Calculated properties

Calculations on Mn3Pb (Pm-3m) with HISS (remark: not the ground state) yield a computed band gap of 0.00 eV. Calculations on the lanthanum gold zinc boride LaAu2Zn2B (P4/mmm) (constrained to the LaRh2Zn2B lattice) with r²SCAN yield a resistivity times mean free path, ρλ (along c) of 29.86 10⁻¹⁶ Ω m². With AM05, we obtain for MgY2Ag (P4mm) a formation energy of -0.12 eV per atom. Calculations on TiAuAl (P-62m) (on the lattice of TiIrAl) with HSE06 yield a density of states within about 0.2 eV of the Fermi level of 0.406 states/eV per atom.